A Si-for-As substitution (Si_As) in lanthanum orthoarsenate [I4₁/a] was studied in r2SCAN with HSE06 band edges, where its unpaired electrons (charge +2) equals 1, its unpaired electrons (charge +1) equals 0.00, its unpaired electrons (charge 0) equals 1 and its unpaired electrons (charge -1) equals 0.00.
The cobalt–strontium anti-site defect pair in SrCo₂(PO₄)₂ [P1̄] (charge: 0) was studied in r2SCAN+U, where its energy to exchange two nearby atoms equals 2.11 eV.
The (010) surface of AgZnGaS3 [Cm] (ending in AgZnGaS3 over AgZnGaS3) was studied in r2SCAN, where its calculated gap at face equals 1.27 eV.
An Al-for-Zn substitution (Al_Zn) in Ba₂ZnO₃ [C2/c] (optimal growth conditions for forming the defect) was studied in r2SCAN with HSE06 band edges, where its formation energy with Fermi level at valence band top (charge +1) equals -2.74 eV.
An I vacancy (V_I) in TaTe₄I [P1̄] (equilibrated with the crystal's decomposition phases) was studied in r2SCAN+rVV10 with HSE06 band edges, where its formation energy with Fermi level at valence band top (charge +3) equals 0.36 eV, its formation energy with Fermi level at valence band top (charge +1) equals 0.00 eV and its formation energy with Fermi level at valence band top (charge 0) equals 0.67 eV.
Within r2SCAN with HSE06 band edges, a Li vacancy (V_Li) in lithium hexafluorotantalate [R3̄] (optimal growth conditions for forming the defect) is found to have a formation energy with Fermi level at valence band top (charge +1) of 1.32 eV, a formation energy with Fermi level at valence band top (charge 0) of 2.61 eV and a formation energy with Fermi level at valence band top (charge -1) of 4.15 eV.
C on N's site in Ca2ZnN2 [I4/mmm] was studied in r2SCAN with HSE06 band edges, where its transition level above valence band (+1/0) equals 0.52 eV, its transition level below conduction band (+1/0) equals 1.13 eV, its transition level above valence band (0/-1) equals 1.00 eV and its transition level below conduction band (0/-1) equals 0.65 eV.
Sr₂NiCu [R3m] was studied in r2SCAN+rVV10, where its exfoliation energy equals 47.4 meV/Å², its exfoliation energy equals 179 meV/atom, its layer states at Fermi level equals 0.66 per eV per atom, its layer work function equals 2.84 eV and its layer net moment equals 0.55 μB per formula unit.
Within HSE06, a La vacancy (V_La) in SrLaMgTaO₆ [Pc] (remark: further charges may be stable) is found to have a transition level above valence band (+3/+2) of 0.53 eV, a transition level below conduction band (+3/+2) of 5.27 eV, a transition level above valence band (+2/+1) of 0.80 eV, a transition level below conduction band (+2/+1) of 5.00 eV, a transition level above valence band (+1/-3) of 1.30 eV and a transition level below conduction band (+1/-3) of 4.50 eV.
A Be-for-B substitution (Be_B) in Ca₃BN₃ [P4/mmm] was studied in r2SCAN with HSE06 band edges, where its transition level above valence band (0/-1) equals 0.05 eV and its transition level below conduction band (0/-1) equals 1.28 eV.
Within r2SCAN with HSE06 band edges, an O vacancy (V_O) in Ba₄AgAuO₆ [Cmcm] (8f (0, 0.27, 0.61), growth conditions giving the lowest defect formation energy) (remark: further charges may be stable) is found to have a formation energy with Fermi level at valence band top (charge +1) of 0.03 eV and a formation energy with Fermi level at valence band top (charge 0) of 1.11 eV.
Within r2SCAN with HSE06 band edges, a N vacancy (V_N) in ordered Ga₀.₂₅Al₀.₇₅N [P4̄3m] (optimal growth conditions for forming the defect) is found to have a formation energy with Fermi level at valence band top (charge +3) of -1.01 eV, a formation energy with Fermi level at valence band top (charge +2) of -0.41 eV, a formation energy with Fermi level at valence band top (charge +1) of 0.48 eV, a formation energy with Fermi level at valence band top (charge 0) of 4.38 eV, a formation energy with Fermi level at valence band top (charge -1) of 8.86 eV and a formation energy with Fermi level at valence band top (charge -2) of 14.02 eV.